DFT results

## amorphous In-Ga-O with In:Ga = 1:5, O atom (bonded to 1 In and 2 Ga at 1.87 to 2.08 Å), undefected host, quenched structure no. 3
r2SCAN with semicore states results
remark: such values missed their lab check; a learned potential made the glass
oxygen-17 quadrupolar coupling C_Q: 6.32 MHz

## amorphous Ga-Zn-O with Ga:Zn = 2:1, O atom (bonded to 2 Ga; 3.78 Å from the defect) at an O vacancy holding one H (charge +1; as H on metal; the missing O was bonded to 2 Ga and 1 Zn; nearest metals Ga at 1.6 Å, Zn at 2.4 Å, Ga at 2.4 Å, Ga at 3.1 Å and Ga at 3.1 Å)
LAK on r2SCAN geometries results
remark: such values missed their lab check; a learned potential made the glass
oxygen-17 quadrupolar coupling C_Q: -5.39 MHz